1. tetragonal Ag2CuSbTe4 (space group I-42m), compare: mixture: LDA against the same mixture relaxed again energy in LDA above the mixture of its competing phases 91 meV per atom